Simulation summary

[r²SCAN+rVV10] fluorinated wurtzite ZnO(101̄0) with 11.9 F per nm², surface O atom (bonded to 3 Zn; 2.8 Å below the adsorbate-free surface's top heavy atom; one of 2 alike) beside reacted SiHCl3 (split into Cl2HSi (on O) and Cl (on Zn)), adsorption density 0.75 nm⁻² (remark: the surface is metastable, as it has a lower form; other products may be lower): shortest O–Zn bond length = 1.87 Å, largest bond length d(O–Zn) = 1.89 Å